r2SCAN+rVV10 gives a (0001) slab in vacuum with 7 cation layers cleaved from bulk wurtzite ZnO (space group P6_3mc) (2×2 cell, with 2 × (OH⁻ added on the positive face and H⁺ added on the negative face), doped with 1 Ga for Zn and 1 N for O per 36 Å² cell, dopants in the middle layers) (remark: not checked against measurements) a nearest Ga–N separation of 1.86 angstrom and a mean Δ(bond vector) far from dopants of 0.01 angstrom.